Simulation summary

Compound	Space group	System	Method	Mean strain normal to the load axis [%]
LaYS₃	P3m1	+0.5% [112̄0] uniaxial strain	DFT-PBEsol	-0.233
Sr₂TiNbO₆	P4/mmm	+2.4% [001] uniaxial strain	DFT-PBEsol	-0.473